According to GGA-PBEsol, randomly placed interstitial O atoms in CoSi in P213 (6.2 per 100 lattice sites, begun with parallel moments) has a typical distance from O to the nearest O of 3.49 Å, a typical distance from O to the nearest Co of 1.86 Å, a typical distance from O to the nearest Si of 1.72 Å, a typical distance from Co to the nearest Co of 2.63 Å, a typical distance from Co to the nearest Si of 2.27 Å and a typical distance from Si to the nearest Si of 2.62 Å.